ZrFeP in Pnma by r²SCAN → vibrational free energy at 50 K 42 meV/atom, vibrational free energy at 100 K 41 meV/atom, vibrational free energy at 200 K 28 meV/atom, vibrational free energy at 298 K 6 meV/atom, vibrational free energy at 600 K -103 meV/atom, vibrational free energy at 1000 K -306 meV/atom
Ag₄MnTe₄ in I4̄2m by r2SCAN+rVV10 → vibrational free energy at 50 K 16 meV/atom, vibrational free energy at 100 K 6 meV/atom, vibrational free energy at 200 K -27 meV/atom, vibrational free energy at 298 K -72 meV/atom, vibrational free energy at 600 K -254 meV/atom, vibrational free energy at 1000 K -557 meV/atom
Ca₂ZrSnO₆ in R3 by r²SCAN → vibrational free energy at 50 K 62 meV/atom, vibrational free energy at 100 K 61 meV/atom, vibrational free energy at 200 K 52 meV/atom, vibrational free energy at 298 K 35 meV/atom, vibrational free energy at 600 K -52 meV/atom, vibrational free energy at 1000 K -225 meV/atom
Y₂Al₃Si₂ in C2/m by r²SCAN → vibrational free energy at 50 K 41 meV/atom, vibrational free energy at 100 K 40 meV/atom, vibrational free energy at 200 K 27 meV/atom, vibrational free energy at 298 K 4 meV/atom, vibrational free energy at 600 K -106 meV/atom, vibrational free energy at 1000 K -311 meV/atom